Computed values

CuAs2O4 (copper(II) metaarsenite) in P4_2/mbc | LDA (remark: from a calculation that gave no moduli) | elastic stiffness c11 39.8 GPa | elastic stiffness c12 37.8 GPa | elastic stiffness c13 22.8 GPa | elastic stiffness c33 149 GPa | elastic stiffness c44 0.0 GPa | elastic stiffness c66 28.1 GPa